Simulation summary

formula & symmetry & case & functional & remark & result \\
\hline
4H-SiC & - & Cu on the Si site, 4H polytype, charge +1, spin 1, on the hexagonal site of Si, about C1 symmetry, nucleus: Cu with 4 C at 2.00 to 2.02 Å, part of the defect, 2.01 Å from the atom with the most spin & r²SCAN on HSE06 geometries & not checked against measurements & ⁶³Cu NQCC (eQV_zz/h) -34.2 MHz \\
alpha-quartz SiO2 & P3221 & B on Si's site next to interstitial Cu, charge +1, spin 1/2, about C1 symmetry, nucleus: Cu with 3 O at 1.84 to 2.00 Å and 1 B at 2.53 Å, part of the defect and with the most spin & DD-PBE0 on HSE06 geometries & not checked against measurements & ⁶³Cu NQCC (eQV_zz/h) 92.5 MHz \\
rutile TiO2 & - & Cu on the Ti site, charge -2, spin 1/2, about C2h symmetry, nucleus: Cu with 6 O at 1.97 to 2.10 Å, part of the defect and with the most spin & HSE06 & not checked against measurements & ⁶³Cu NQCC (eQV_zz/h) -136 MHz; electric field gradient asymmetry parameter 0.53 \\
ZnO & - & Cu on the Zn site adjacent to N on the O site, charge 0, spin 1, about C1 symmetry, nucleus: Cu with 1 N at 1.82 Å and 3 O at 1.98 to 2.02 Å, part of the defect and with the most spin & r²SCAN on HSE06 geometries & not checked against measurements & ⁶³Cu NQCC (eQV_zz/h) -84.7 MHz \\
β-Ga2O3 & - & Cu on the Ga site, charge 0, spin 1, on the Ga site with 6 O at a mean 2.00 Å, about Cs symmetry, nucleus: Cu with 6 O at 1.94 to 2.05 Å, part of the defect and with the most spin & HSE06 & not checked against measurements & ⁶³Cu NQCC (eQV_zz/h) 4.97 MHz; electric field gradient asymmetry parameter 0.76 \\
monoclinic HfO2 & P21/c, monoclinic & interstitial Cu, charge +2, spin 1/2, about Ci symmetry, nucleus: Cu with 4 O at 1.90 to 1.91 Å and 2 Hf at 2.55 Å, part of the defect and with the most spin & DD-PBE0 on HSE06 geometries & not checked against measurements & ⁶³Cu NQCC (eQV_zz/h) 15.5 MHz \\